Computed values

We ran MEAM (force field) on Fe5Ni7 in #12 and found that its G_VRH is 72.72 GPa, its VRH Young's modulus is 191.7 GPa, its isotropic Poisson ratio (VRH) is 0.318, its v_L (polycrystal) is 5.708 km s⁻¹, its polycrystalline shear wave velocity is 2.950 km s⁻¹ and its Debye temperature from elastic constants is 436.6 K.

When Ca2Pt2Al in #71 is calculated with PET-OMat-S (machine-learned potential), the G_VRH is 32.62 GPa, the VRH Young's modulus is 85.88 GPa, the isotropic Poisson ratio (VRH) is 0.317, the v_L (polycrystal) is 3.994 km s⁻¹, the polycrystalline shear wave velocity is 2.070 km s⁻¹ and the Debye temperature from elastic constants is 247.3 K.

We ran PET-OMat-S (machine-learned potential) on Co2AgCu3 in #123 (remark: doubtful: the cell is unstable against strain in DFT) and found that its G_VRH is 48.83 GPa, its VRH Young's modulus is 131.6 GPa, its elastic constant C11 is 235.1 GPa, its elastic constant C12 is 84.08 GPa, its elastic constant C13 is 124.3 GPa and its elastic constant C33 is 164.8 GPa.

When Rb3KBe2Pb2 in #6 is calculated with PET-OMAD-S (machine-learned potential), the G_VRH is 6.33 GPa, the VRH Young's modulus is 16.43 GPa, the isotropic Poisson ratio (VRH) is 0.298, the v_L (polycrystal) is 2.281 km s⁻¹, the polycrystalline shear wave velocity is 1.223 km s⁻¹ and the Debye temperature from elastic constants is 123.5 K.

We ran PET-OMat-S (machine-learned potential) on Ti5Cu3Co2 in P3m1 and found that its G_VRH is 19.11 GPa, its VRH Young's modulus is 54.13 GPa, its elastic constant C11 is 112.6 GPa, its elastic constant C12 is 91.66 GPa, its elastic constant C13 is 101.2 GPa and its elastic constant C33 is 202.3 GPa.

When molybdenum diphosphide (MoP2) in #205 is calculated with MACE-MPA-0 (machine-learned potential), the G_VRH is 12.36 GPa, the VRH Young's modulus is 35.85 GPa, the relative energy E_rel (reference: Cmc21 structure) is 609.5 meV per atom, the isotropic Poisson ratio (VRH) is 0.451, the v_L (polycrystal) is 5.335 km s⁻¹ and the polycrystalline shear wave velocity is 1.601 km s⁻¹.

When BaCuNiF6 in #5 is calculated with MACE-MPA-0 (machine-learned potential), the G_VRH is 20.41 GPa, the VRH Young's modulus is 53.76 GPa, the isotropic Poisson ratio (VRH) is 0.317, the v_L (polycrystal) is 4.232 km s⁻¹, the polycrystalline shear wave velocity is 2.192 km s⁻¹ and the Debye temperature from elastic constants is 288.5 K.

When Cu2HgSiS2TeSe in #1 is calculated with PET-OMAD-S (machine-learned potential), the G_VRH is 24.92 GPa, the VRH Young's modulus is 66.51 GPa, the isotropic Poisson ratio (VRH) is 0.335, the v_L (polycrystal) is 4.069 km s⁻¹, the polycrystalline shear wave velocity is 2.029 km s⁻¹ and the Debye temperature from elastic constants is 243.8 K.

When PtAu4Ag4 in #139 is calculated with EAM (force field), the G_VRH is 35.78 GPa, the VRH Young's modulus is 99.42 GPa, the elastic constant C11 is 218.2 GPa, the elastic constant C12 is 103.2 GPa, the elastic constant C13 is 134.8 GPa and the elastic constant C33 is 170.0 GPa.

When Al4MnPd5 in #123 is calculated with SevenNet-l3i5 (machine-learned potential) (remark: not the ground state; doubtful: it relaxed to a cell whose proportions differ from the given one's by over 8%), the G_VRH is 27.52 GPa, the VRH Young's modulus is 77.26 GPa, the elastic constant C11 is 173.6 GPa, the elastic constant C12 is 128.9 GPa, the elastic constant C13 is 126.7 GPa and the elastic constant C33 is 130.5 GPa.

When Cd3STe2 in #44 (lattice parameters set to Hg3STe2 values) is calculated with PET-OMat-S (machine-learned potential), the G_VRH is 14.96 GPa, the VRH Young's modulus is 39.31 GPa, the isotropic Poisson ratio (VRH) is 0.314, the v_L (polycrystal) is 3.262 km s⁻¹, the polycrystalline shear wave velocity is 1.699 km s⁻¹ and the Debye temperature from elastic constants is 175.8 K.

We ran EAM (force field) on Ni7Pd2 in #189 and found that its G_VRH is 26.32 GPa, its VRH Young's modulus is 74.21 GPa, its elastic constant C11 is 198.0 GPa, its elastic constant C12 is 127.5 GPa, its elastic constant C13 is 79.57 GPa and its elastic constant C33 is 264.6 GPa.

We ran MACE-MPA-0 (machine-learned potential) on In3GaP2Bi2 in #38 and found that its G_VRH is 12.50 GPa, its VRH Young's modulus is 34.30 GPa, its isotropic Poisson ratio (VRH) is 0.372, its v_L (polycrystal) is 3.210 km s⁻¹, its polycrystalline shear wave velocity is 1.450 km s⁻¹ and its Debye temperature from elastic constants is 154.6 K.

We ran BEEF-vdW on ZrSnS2Te2 in P-3m1 and found that its G_VRH is 8.75 GPa, its VRH Young's modulus is 22.52 GPa, its elastic constant C11 is 69.51 GPa, its elastic constant C12 is 22.11 GPa, its elastic constant C13 is 2.88 GPa and its elastic constant C33 is 14.28 GPa.

We ran EAM (force field) on Ni4Cu3 in I4/mmm and found that its G_VRH is 66.66 GPa, its VRH Young's modulus is 176.3 GPa, its elastic constant C11 is 276.1 GPa, its elastic constant C12 is 78.53 GPa, its elastic constant C13 is 142.3 GPa and its elastic constant C33 is 212.4 GPa.

When Ge5STe4 in R-3m is calculated with MACE-MPA-0 (machine-learned potential), the G_VRH is 31.40 GPa, the VRH Young's modulus is 78.31 GPa, the elastic constant C11 is 91.50 GPa, the elastic constant C12 is 26.52 GPa, the elastic constant C13 is 39.13 GPa and the elastic constant C33 is 72.09 GPa.